## LiAgIn2SeS3 in P1
HSE results
formation energy per atom: -0.81 eV/atom

## Zr3Si5 in P-62m, hexagonal
HSE results
formation energy per atom: -0.62 eV/atom

## GaAl5SbAs5 in P3m1, trigonal
DFT-LDA results
formation energy per atom: -0.38 eV/atom

## Sr2CaSbBr2Cl in P4/mmm, tetragonal
r²SCAN results
formation energy per atom: -2.11 eV/atom